A15 V3Sb (Pm-3n) by DFT (r2SCAN) -> bulk modulus K 188 GPa